At the DFT-r2SCAN level, NiNbAl$_{2}$ in P4/mmm, No. 123 shows a density of states within about 0.2 eV of the Fermi level of 0.537 states/eV per atom, a mean Fermi velocity of 4.200 10⁵ m/s, a Drude plasma energy (mean over directions) of 4.518 eV, a Drude plasma energy (in the basal plane) of 4.542 eV, a Drude plasma energy (along c) of 4.471 eV and a resistivity times mean free path, ρλ (mean over directions) of 11.49 10⁻¹⁶ Ω m².
At the LDA (VWN) level, TiPt$_{2}$S$_{2}$Se$_{4}$ in P3m1, No. 156 shows a density of states within about 0.2 eV of the Fermi level of 0.242 states/eV per atom.
According to r²SCAN+D3(BJ)+SOC, MoReS$_{3}$Se in P3m1, No. 156 has a density of states within about 0.2 eV of the Fermi level of 0.477 states/eV per atom.
At the DFT-HSE06 level, InAl$_{3}$N$_{3}$As in P3m1, No. 156 shows a density of states within about 0.2 eV of the Fermi level of 0.070 states/eV per atom.
At the DFT-HSE06 level, LaPtGe$_{2}$Al in I4mm, No. 107 (lattice fixed to that of LaPtGe$_{2}$Si) shows a density of states within about 0.2 eV of the Fermi level of 0.294 states/eV per atom.
At the SG4 level, MgAsTe in Pmn21 (remark: doubtful: it relaxed to a cell whose proportions differ from the given one's by over 8%) shows a density of states within about 0.2 eV of the Fermi level of 0.252 states/eV per atom.
At the DFT-r2SCAN level, Sr$_{2}$Cd$_{3}$O$_{5}$ in Cmmm, No. 65 shows a density of states within about 0.2 eV of the Fermi level of 0.099 states/eV per atom.
At the SOGGA11 level, AuIn$_{2}$ in Fm$\bar{3}$m, No. 225 (under uniaxial strain of +0.75% in the [110] direction) shows a density of states within about 0.2 eV of the Fermi level of 0.332 states/eV per atom, a mean Fermi velocity of 11.98 10⁵ m/s, an energy relative to the unstrained cell of 0.138 meV/atom and a uniaxial stress, positive in tension of 0.395 GPa.
According to DFT-PBEsol, NiSi in Pmmn, No. 59 has a density of states within about 0.2 eV of the Fermi level of 0.276 states/eV per atom and a mean Fermi velocity of 5.794 10⁵ m/s.
According to DFT (LDA), CaZn$_{2}$GaSi in I$\bar{4}$m2, No. 119 (lattice fixed to that of CaZn$_{2}$AlSi) has a density of states within about 0.2 eV of the Fermi level of 0.188 states/eV per atom.
At the r²SCAN+rVV10 level, Ag$_{3}$Cu in P4/mmm, No. 123 shows a density of states within about 0.2 eV of the Fermi level of 0.269 states/eV per atom.
At the DFT-r2SCAN level, LaPdGa2Si in Imm2 shows a density of states within about 0.2 eV of the Fermi level of 0.247 states/eV per atom.
According to optPBE-vdW, PtGeTe in Pmn2$_{1}$, No. 31 has a density of states within about 0.2 eV of the Fermi level of 0.204 states/eV per atom.
At the optB88-vdW level, Ca$_{4}$TeSI$_{2}$ in P2/m, No. 10 (lattice fixed to that of Ba$_{4}$TeSI$_{2}$) shows a density of states within about 0.2 eV of the Fermi level of 0.594 states/eV per atom.
According to DFT-PBEsol, PbCdSn$_{2}$Sb$_{4}$ in I$\bar{4}$, No. 82 (under biaxial strain of +1.6% in the (001) plane, other dimensions fixed) has a density of states within about 0.2 eV of the Fermi level of 0.422 states/eV per atom, an energy relative to the unstrained cell of 4.621 meV/atom and a mean in-plane stress, positive in tension of 1.209 GPa.
At the BEEF-vdW level, Zr3CoNi2Ga3 in P-62m shows a density of states within about 0.2 eV of the Fermi level of 0.683 states/eV per atom.
At the DFT (LDA) level, CaIrPtSi2 in I-4m2 shows a density of states within about 0.2 eV of the Fermi level of 0.357 states/eV per atom.
At the rev-vdW-DF2 level, PtNO$_{2}$F$_{6}$ in Cmmm, No. 65 shows a density of states within about 0.2 eV of the Fermi level of 0.671 states/eV per atom, a spin polarisation near the Fermi level of -78.87 % and a largest spin moment on one atom of 0.503 μB.
At the AM05 level, cubic Laves phase HfCr$_{2}$ shows a density of states within about 0.2 eV of the Fermi level of 0.573 states/eV per atom.
According to DFT-HSE06, YNi$_{3}$Zn$_{2}$ in Cmmm, No. 65 has a density of states within about 0.2 eV of the Fermi level of 0.503 states/eV per atom.
At the DFT-r2SCAN level, Ti2VZn in P4/mmm shows a density of states within about 0.2 eV of the Fermi level of 1.346 states/eV per atom, a mean Fermi velocity of 2.487 10⁵ m/s, a Drude plasma energy (mean over directions) of 4.184 eV, a Drude plasma energy (in the basal plane) of 4.636 eV, a Drude plasma energy (along c) of 3.086 eV and a resistivity times mean free path, ρλ (mean over directions) of 8.678 10⁻¹⁶ Ω m².
At the DFT-r2SCAN level, HfAgSn in P6$_{3}$mc, No. 186 shows a density of states within about 0.2 eV of the Fermi level of 0.278 states/eV per atom, a Drude plasma energy (mean over directions) of 3.247 eV, a Drude plasma energy (in the basal plane) of 2.181 eV, a resistivity times mean free path, ρλ (mean over directions) of 27.07 10⁻¹⁶ Ω m², a resistivity times mean free path, ρλ (in the basal plane) of 57.07 10⁻¹⁶ Ω m² and a resistivity times mean free path, ρλ (along c) of 13.19 10⁻¹⁶ Ω m².
According to DFT (LDA), Sc$_{3}$Ag$_{2}$Zn in P4/mmm, No. 123 has a density of states within about 0.2 eV of the Fermi level of 0.854 states/eV per atom.
At the r²SCAN+rVV10 level, ZrCrAu$_{8}$ in P4/m, No. 83 (lattice fixed to that of ZrTiAu$_{8}$) shows a density of states within about 0.2 eV of the Fermi level of 0.378 states/eV per atom and a largest spin moment on one atom of 3.820 μB.